Computed values

SevenNet-0+D3(BJ) (machine-learned potential) gives m-HfO<sub>2</sub>(010) surface (10.4 Å thick layer) a surface energy of 2.8 J/m². GGA-PBEsol gives a (111) thin film of Au1 Ga2 (roughly 14 Å in thickness, outermost Ga sites occupied by Sn) (remark: doubtful) a work function of 4.1 eV. MACE-MPA-0 (machine-learned potential) predicts that In4GaSb5 (space group I-4m2) has a shear modulus (Hill average) of 18.59 GPa, a Young's modulus (Hill average) of 48.63 GPa, an elastic constant C11 of 73.16 GPa, an elastic constant C12 of 17.62 GPa, an elastic constant C13 of 35.31 GPa and an elastic constant C33 of 57.64 GPa. GGA-PBE predicts that O5 Ta1 V1(010) surface (space group P2<sub>1</sub>/m) (5.6 Å thick layer) has an electron affinity of 4.9 eV.